Crystal	Case	Theory	Remark	Zn 2p core-level shift (CLS) from the mean Zn binding energy in the pristine film [eV]
amorphous InGaZnO4 of low density (5.24 g/cm³)	Zn atom (neighbours O at 1.88, 1.92, 2.03 and 2.16 Å; nearest metal In at 3.09 Å; 3.86 Å from the defect) at an O vacancy (charge +2; the missing O was bonded to 3 In and 1 Zn; nearest metals In at 2.4 Å, In at 2.6 Å, Zn at 2.8 Å, In at 3.2 Å and Zn at 3.3 Å)	HSE06 ΔSCF on r2SCAN geometries	not checked against measurements; a learned potential made the glass; includes a lasting rearrangement of the glass; without the cell's charged background, about 0.2 eV higher per unit of positive charge	-0.80